First-principles data

At the transition-state theory on HSE06-D3(BJ)//r²SCAN+rVV10 level, the reaction [C4H9O3P]H* + HfCp2Me2 → [C4H9O3P]Hf(C5H5)2Me* + CH4 (HfCp2Me2 = bis(cyclopentadienyl)dimethylhafnium) at a full inhibitor layer of butylphosphonic acid (bound by BuPO3H2 + OH* → PC4H10O3* + H2O; 3.4 per nm²), less one molecule per cell, on amorphous SiO2 with 4.1 OH per nm² (1.45 nm² cell, gas at 10 Pa) (remark: not checked against measurements; one patch of a glass that a learned potential made; the slab has a lower form; with estimated vibrations) shows a log10 of net reaction events per site per second at 150 °C, disregarding competing reactions of -1.2, a log10 of net reaction events per site per second at 250 °C, disregarding competing reactions of -1.4 and a log10 of net reaction events per site per second at 350 °C, disregarding competing reactions of -1.5.
At the transition-state theory on ωB97M-V//r²SCAN+rVV10 level, the reaction O-H* + HfCl4 → O-HfCl3* + HCl at a full inhibitor layer of (dimethylamino)trimethylsilane (bound by SiMe3(NMe2) + H* → SiC3H9* + C2H7N; 2.5 per nm²) on non-crystalline HfO$_2$ with 6.7 surface OH groups per square nanometer (1.19 nm² cell, gas at 10 Pa) (remark: not checked against measurements; one patch of a glass that a learned potential made; with estimated vibrations) shows a log10 of net reaction events per site per second at 150 °C, disregarding competing reactions of 0.4, a log10 of net reaction events per site per second at 250 °C, disregarding competing reactions of 2.6 and a log10 of net reaction events per site per second at 350 °C, disregarding competing reactions of 2.3.
At the transition-state theory on rev-vdW-DF2//r²SCAN+rVV10 level, the reaction RuO4 → RuO3* + O* at a full inhibitor layer of hexafluoroacetylacetone (enol) (bound by Hhfac → C5HO2F6* + ½ H2; 2.5 per nm²) on bare (0001) face of ruthenium (1.57 nm² cell, gas at 10 Pa) (remark: not checked against measurements; from a constrained structure, not a true saddle; its electronic state is in doubt; other bonds change too; the rate leaves out the wait in a deeper state, so may be far too fast; the top may be a constrained point on the way into the layer; with estimated vibrations) shows a log10 of net reaction events per site per second at 150 °C, disregarding competing reactions of -5.2, a log10 of net reaction events per site per second at 250 °C, disregarding competing reactions of -4.1 and a log10 of net reaction events per site per second at 350 °C, disregarding competing reactions of -3.3.
According to transition-state theory on optB88-vdW//r²SCAN+rVV10, the reaction TiBr4 → TiBr3* + Br* on bare (111) face of copper (0.88 nm² cell, gas at 10 Pa) (remark: r2SCAN+rVV10 missed its lab check on sticking probabilities; a lower path may exist; a structure isn't fully relaxed; the product can fall back, so it assumes a further step that takes 1 s) has a log10 of net reaction events per site per second at 150 °C, disregarding competing reactions of 1.1, a log10 of net reaction events per site per second at 250 °C, disregarding competing reactions of 0.0, a log10 of net reaction events per site per second at 350 °C, disregarding competing reactions of -2.0 and a log10 of net reaction events per site per second at 450 °C, disregarding competing reactions of -3.4.
At the transition-state theory on optB88-vdW//r²SCAN+rVV10 level, the reaction Mo(PhEt)2 → Mo(PhEt)* + PhEt (Mo(PhEt)2 = bis(ethylbenzene)molybdenum) at a full inhibitor layer of acetic acid (bound by AcOH + NH2* → C2H3O2* + NH3; 4.3 per nm²), less one molecule per cell, on a-Si$_3$N$_4$ with 4.3 NH$_2$/nm² and 4.3 NH/nm² (1.16 nm² cell, gas at 10 Pa) (remark: not checked against measurements; from a constrained structure, not a true saddle; its edge-sharing tetrahedra may be unusually reactive; one patch of a glass that a learned potential made; other bonds change too; the slab has a lower form; the true top may be higher; with estimated vibrations) shows a log10 of net reaction events per site per second at 150 °C, disregarding competing reactions of -12.9, a log10 of net reaction events per site per second at 250 °C, disregarding competing reactions of -10.7 and a log10 of net reaction events per site per second at 350 °C, disregarding competing reactions of -9.5.
At the transition-state theory on ωB97M-V//r²SCAN+rVV10 level, the reaction OH* + BuPO3H2 → O2P(OH)Bu* + H2O (BuPO3H2 = butylphosphonic acid) on non-crystalline Al$_2$O$_3$ with 7.2 surface OH groups per square nanometer (1.11 nm² cell, gas at 10 Pa) (remark: r2SCAN+rVV10 missed its lab check on sticking probabilities; no saddle was found; one patch of a glass that a learned potential made; other bonds change too; the path is probably at a poor site; the slab has a lower form; with estimated vibrations) shows a log10 of net reaction events per site per second at 150 °C, disregarding competing reactions of -6.7, a log10 of net reaction events per site per second at 250 °C, disregarding competing reactions of -2.2, a log10 of net reaction events per site per second at 350 °C, disregarding competing reactions of 0.9 and a log10 of net reaction events per site per second at 450 °C, disregarding competing reactions of 2.6.
At the transition-state theory on optB88-vdW//r²SCAN+rVV10 level, the reaction HfCp(NMe2)3 → C11H22HfN3* + H* (by C-H scission; HfCp(NMe2)3 = (cyclopentadienyl)tris(dimethylamido)hafnium) at a full inhibitor layer of butanoic acid (bound by nPrCOOH → C4H7O* + O* + ½ H2; 4.0 per nm²) on bare (110) face of tungsten (1.48 nm² cell, gas at 10 Pa) (remark: not checked against measurements; a product has no bond to the surface, and might desorb; assumes that the H is carried off; with estimated vibrations) shows a log10 of net reaction events per site per second at 150 °C, disregarding competing reactions of -2.9, a log10 of net reaction events per site per second at 250 °C, disregarding competing reactions of -3.7 and a log10 of net reaction events per site per second at 350 °C, disregarding competing reactions of -4.2.
At the transition-state theory on optB88-vdW//r²SCAN+rVV10 level, the reaction HfCp2Me2 → Hf(C5H5)Me2* + C5H5* (HfCp2Me2 = bis(cyclopentadienyl)dimethylhafnium) on bare Pt(111) (1.07 nm² cell, gas at 10 Pa) (remark: r2SCAN+rVV10 missed its lab check on sticking probabilities; a higher saddle may lie on the way; a lower, reacted state exists; its electronic state is in doubt; the product can fall back, so it assumes a further step that takes 1 s) shows a log10 of net reaction events per site per second at 150 °C, disregarding competing reactions of 4.1, a log10 of net reaction events per site per second at 250 °C, disregarding competing reactions of 3.9, a log10 of net reaction events per site per second at 350 °C, disregarding competing reactions of 1.4 and a log10 of net reaction events per site per second at 450 °C, disregarding competing reactions of -0.8.
According to transition-state theory on optB88-vdW//r²SCAN+rVV10, the reaction MoO2Cl2 → MoO2Cl2* (between the inhibitors) at a full inhibitor layer of butyltrihydroxysilane (bound by Si(nBu)(OH)3 → SiC4H11O3* + ½ H2; 5.6 per nm²), less one molecule per cell, on bare TiN(100) (1.78 nm² cell, gas at 10 Pa) (remark: not checked against measurements; from a constrained structure, not a true saddle; the product can fall back, so it assumes a further step that takes 1 s; the top may be a constrained point on the way into the layer; with estimated vibrations) has a log10 of net reaction events per site per second at 250 °C, disregarding competing reactions of -1.8, a log10 of net reaction events per site per second at 400 °C, disregarding competing reactions of -4.6 and a log10 of net reaction events per site per second at 550 °C, disregarding competing reactions of -6.3.
According to transition-state theory on rev-vdW-DF2//r²SCAN+rVV10, the reaction Cl* + SiH4 → H* + SiH3Cl on chlorine-passivated Si$_{0.5}$Ge$_{0.5}$(100)-(2×1) surface with a single Cl on every dimer atom (1.22 nm² cell, gas at 10 Pa) (remark: this method missed its lab check on sticking probabilities; one random arrangement of the alloy) has a log10 of net reaction events per site per second at 150 °C, disregarding competing reactions of -11.8, a log10 of net reaction events per site per second at 250 °C, disregarding competing reactions of -9.2, a log10 of net reaction events per site per second at 350 °C, disregarding competing reactions of -7.4 and a log10 of net reaction events per site per second at 450 °C, disregarding competing reactions of -6.1.
According to transition-state theory on rev-vdW-DF2//r²SCAN+rVV10, the reaction MoO2Cl2 → MoO2Cl* + Cl* at a full inhibitor layer of trimethoxy(phenyl)silane (bound by SiPh(OMe)3 → SiC9H13O3* + ½ H2; 1.3 per nm²) on bare (110) face of molybdenum (1.54 nm² cell, gas at 10 Pa) (remark: not checked against measurements; an unconfirmed saddle; the product can fall back, so it assumes a further step that takes 1 s; with estimated vibrations) has a log10 of net reaction events per site per second at 250 °C, disregarding competing reactions of 3.6, a log10 of net reaction events per site per second at 400 °C, disregarding competing reactions of 2.9 and a log10 of net reaction events per site per second at 550 °C, disregarding competing reactions of 2.4.
According to transition-state theory on r²SCAN+rVV10, the reaction Si-H* + GeH4 → Si-GeH3* + H2 on Si(110) surface with each topmost Si atom capped by one hydrogen atom (1.25 nm² cell, gas at 10 Pa) (remark: this method missed its lab check on sticking probabilities; an upper limit) has a log10 of net reaction events per site per second at 150 °C, disregarding competing reactions of -24.6, a log10 of net reaction events per site per second at 250 °C, disregarding competing reactions of -19.4, a log10 of net reaction events per site per second at 350 °C, disregarding competing reactions of -15.9 and a log10 of net reaction events per site per second at 450 °C, disregarding competing reactions of -13.4.